r2SCAN run on La4RuPd in C2/c, monoclinic finished: Pd 4d electron count per atom (filled states) = 9.2, band center ε_4d − E_F of occupied Pd states = -3.37 eV